DFT results

compound & case & theory & remark & BE(Ir 4f7/2) relative to the Fermi edge with single-line experimental calibration [eV] & XPS chemical shift of Ir 4f7/2 from the substrate component [eV] \\
\hline
Ir(111), with a quarter layer of O in fcc hollows (2×2) & surface Ir atom (bonded to 9 Ir, and to Cl of the adsorbate; 1.2 Å below the adsorbate-free surface's top heavy atom; one of 3 alike) beside reacted GeCl4 (split into ClGe (on Ir) and 3 × Cl (on Ir)), coverage 0.98 per nm² & RPBE ΔSCF on r²SCAN+rVV10 geometries & its lab check passed, but had no case like this; other products may be lower & 60.57 & -0.24 \\